First-principles data

monoclinic lithium iridium oxide (Li₄IrO₄) (space group C2/m, No. 12) was studied in PBEsol+SOC (remark: not the ground state), where its magnetic moment equals 0.3 μ_B/atom.

Within r2SCAN, ScBiO3 (space group Cc) (+1.5% biaxial strain in the (001) plane) (remark: without LO-TO splitting) is found to have a highest phonon wavenumber at q = 0 (without LO–TO splitting) of 651 1/cm.

Within HISS, cubic ScNiCuZn intermetallic (space group F-43m, No. 216) is found to have a calculated band-gap energy of 0.0 eV.

Within rSCAN, monoclinic strontium palladium platinum arsenide (Sr₄PdPt₃As₄) (space group C2, No. 5) (remark: doubtful: it includes the strain energy of another functional's geometry) is found to have a mixing enthalpy with respect to I41md SrPtAs and I41md SrPdAs of -1.650 meV per atom.

Within r2SCAN+D3(BJ), CdI2-type SiS₂ (+1.5% axial strain in the [11-20] direction) is found to have a calculated smallest direct gap of 2.297 eV.

Within PBEsol, monoclinic ordered LiMgIn₀.₅Ga₀.₅O₃ (space group C2, No. 5) is found to have a longitudinal sound velocity vl (polycrystalline) of 7.271 km s⁻¹, a shear sound speed (polycrystalline) of 4.328 km s⁻¹ and a θD from elastic constants of 672.2 K.

Within r2SCAN+rVV10, hexagonal ordered W₀.₇₅Mo₀.₂₅Se₂ (space group P-6m2, No. 187) ((0001)-plane biaxial strain: -1.2%) is found to have an E(ε) − E(0) of 4.505 meV per atom and an average of the two in-plane principal stresses (tension taken as positive) of -2.967 GPa.

monoclinic ordered In₀.₂₅Al₀.₇₅Bi (space group Cm, No. 8) was studied in r2SCAN, where its average volume per atom equals 34 Å³/atom.

Within rSCAN, trigonal AlSiP (space group P3m1, No. 156) is found to have an average volume per atom of 20 Å³/atom.

monoclinic YLaRbKTe₂S₂ (space group P2/m, No. 10) was studied in HISS (remark: doubtful), where its electron effective mass m* equals 0.53 m₀.

Within OFR2, tetragonal In₃AuAs₂Te₂ (space group P-4m2, No. 115) (under 4 GPa pressure) is found to have an average volume per atom of 28 Å³/atom.

Within r2SCAN+SOC, orthorhombic Ti₂Cu intermetallic (space group Fmmm, No. 69) is found to have a DOS near EF (about ±0.4 eV) of 0.642 states/eV per atom.

Within r2SCAN+SOC, hexagonal NaICl₂ (space group P6₃/mmc, No. 194) is found to have a formation energy per atom of -1.2 eV per atom.

monoclinic silver magnesium aluminum telluride (AgMgAlTe₃) (space group Cm, No. 8) was studied in PBEsol (remark: doubtful), where its hole eff. mass (directional harmonic avg.) equals 0.603 m₀.

Within PBEsol, rhombohedral Ba₂CuAl intermetallic (space group R3m, No. 160) is found to have a lowest ω_opt(Γ) (< 0 if imaginary) of 53.92 1/cm, a ρab (phonon-limited, 300 K) of 60.51 uOhm cm, a ρph(300 K) along c of 93.65 uOhm cm, a λep of 0.273 and an electronic MFP λe (T = 300 K) of 7.055 nm.

trigonal ordered LuTlS₀.₅Se₁.₅ (space group P3m1, No. 156) was studied in r2SCAN (remark: without LO-TO splitting), where its highest phonon wavenumber at q = 0 (without LO–TO splitting) equals 255 1/cm.

tetragonal ordered Hf₀.₅Zr₀.₅H₂ (space group P4/mmm, No. 123) was studied in LDA, where its calculated band-gap energy equals 0.0 eV.

orthorhombic mercury phosphide (HgP₂) (space group Pna2₁, No. 33) was studied in AM05, where its formation energy per atom equals 0.0 eV per atom.

hexagonal CaBaOS (space group P6₃mc, No. 186) was studied in r2SCAN, where its length of lattice vector a equals 4.296 angstrom, its c equals 12.99 angstrom, its density ρ equals 3.606 g cm⁻³ and its average nearest-neighbor distance equals 2.409 angstrom.

monoclinic zirconium niobium selenide (ZrNbSe₄) (space group P2/m, No. 10) was studied in r2SCAN+rVV10, where its bulk modulus K equals 39 GPa.

Within SCAN+rVV10, AcHgO6I (space group P312) (+1.5% biaxial strain in the (0001) plane) is found to have an average volume per atom of 16 Å³/atom.

MnCo2Zn4 (space group R-3m) was studied in WC, where its magnetic moment equals 0.6 μ_B/atom.

orthorhombic V₂Ti₂C₃N (space group Cmmm, No. 65) was studied in r2SCAN, where its average volume per atom equals 9 Å³/atom.

Within PBEsol, tetragonal ordered AlP₀.₇₅As₀.₂₅ (space group P-4m2, No. 115) is found to have a shear sound speed (polycrystalline) of 4.037 km s⁻¹ and a θD from elastic constants of 484.8 K.

trigonal ordered WS₁.₅Te₀.₅ (space group P3m1, No. 156) (+1% axial strain in the [11-20] direction) was studied in r2SCAN+D3(BJ), where its lowest ω_opt(Γ) (< 0 if imaginary) equals 24.63 1/cm.

rhombohedral Al₂Ga₅SbAs₆ (space group R3m, No. 160) (+2% axial strain in the [11-20] direction) was studied in HSE06, where its average volume per atom equals 24 Å³/atom.

rhombohedral titanium tin nitride (Ti₂SnN) (space group R-3m, No. 166) was studied in PBEsol, where its single-crystal elastic constant C13 equals 89.54 GPa, its single-crystal elastic constant C33 equals 257.7 GPa, its single-crystal elastic constant C44 equals 42.86 GPa, its ν (Hill average) equals 0.314, its longitudinal sound velocity vl (polycrystalline) equals 5.859 km s⁻¹ and its shear sound speed (polycrystalline) equals 3.049 km s⁻¹.

Al5P3BiSb (space group R3m) (+1.8% shear strain between [1-100] and [0001]) was studied in PBEsol, where its lowest ω_opt(Γ) (< 0 if imaginary) equals 30.10 1/cm.

orthorhombic Al₄NP₂As (space group Pmm2, No. 25) (+0.5% axial strain in the [001] direction) was studied in r2SCAN (remark: doubtful), where its average high-frequency dielectric constant equals 7.671 and its mean long-wavelength refractive index equals 2.770.

rhombohedral mercury beryllium selenide (Hg₃Be₂Se₅) (space group R3m, No. 160) was studied in r2SCANh, where its calculated smallest direct gap equals 0.532 eV.

tetragonal Ti₂Ru₃Al intermetallic (space group P4/mmm, No. 123) (biaxially strained by +3.6% in the (001) plane, cell otherwise fixed) was studied in r2SCAN+SOC, where its E(ε) − E(0) equals 56.60 meV per atom and its average of the two in-plane principal stresses (tension taken as positive) equals 16.51 GPa.

tetragonal Hf₄NiCu intermetallic (space group P4/mmm, No. 123) was studied in HSE06, where its bulk modulus K equals 126 GPa.